Simulation summary

Task: estimate the LAK result for Cd4TeS2Se (space group Cm) (remark: doubtful: it includes the strain energy of another functional's geometry).
Answer: energy of formation -0.79 eV per atom

Task: estimate the r²SCAN result for GaZnMn4C2(11-20) surface (space group P-6m2) (7.1-Å-thick slab) (remark: doubtful).
Answer: surface energy 1.95 J/m²

Q: What does HSEsol give for InSc6Mg (space group P4/mmm)?
A: The density of states within about 0.4 eV of the Fermi level is 1.102 states/eV per atom.

Task: estimate the r²SCAN result for Cl-site Br (Br(Cl)) in a sheet of Y2GeCl2 (1 of 14 replaced).
Answer: lattice constant a 4.081 Å, height between the outermost atoms 6.563 Å, mean distance from the doped site to its 3 nearest neighbours 2.971 Å and change in area per atom 0.200 %

Q: What does r²SCAN give for Cu7Ni3 (space group C2/m)?
A: The shortest distance between two atoms is 2.472 Å.

Q: What does GGA-PBEsol give for InNbTi2 (space group Cmcm)?
A: The bulk modulus is 129 GPa.

Q: What does v2-sregTM give for the (110) surface of Y2RuNi (space group P4/mmm) (11.9 Å film)?
A: The work function is 3.61 eV.

Q: What does sX-LDA give for RhInBr6 (space group C2) (remark: doubtful)?
A: The hole mass (harmonic mean over directions) is 2.270 m_e.

Q: What does SG4 give for Ru6Pd (space group C2/m)?
A: The density of states within about 0.4 eV of the Fermi level is 1.082 states/eV per atom.

Task: estimate the HSE result for SnLa2SrO6(001) surface (space group P2_1/c) (12.0-Å-thick slab).
Answer: surface energy 0.85 J/m²

Q: What does r2SCAN+D3(BJ) give for Te2BiAsCl2 (space group Cm)?
A: The mean electron mass is 0.28 electron masses.

Task: estimate the GGA-PBEsol result for Si substituting for Ga in Mg4Au3Ga (space group P4/mmm) (1 in 4).
Answer: density of states within about 0.4 eV of the Fermi level 0.312 states/eV per atom

Task: estimate the rVV10 result for an ultrathin sheet of ZnSnSSe (space group P3m1) (3L).
Answer: hole mass (harmonic mean over directions) 1.808 m_e

Task: estimate the GGA-PBEsol result for the (010) surface of Ru5Rh (space group Cm) (4.0 Å film).
Answer: work function 4.58 eV

When BaTe (Fm-3m) is measured, the bulk modulus is 34.1 GPa (298 K, isothermal).
Task: estimate the HSE result for rock-salt barium telluride (space group Fm-3m).
Answer: bulk modulus 30 GPa

Task: estimate the PET-MAD-S 1.6 (machine-learned potential) result for Si-site Ga (Ga(Si)) (6-fold site) in Nb10Si7 (space group P-31m) (1 of 14 replaced).
Answer: substitution energy 0.68 eV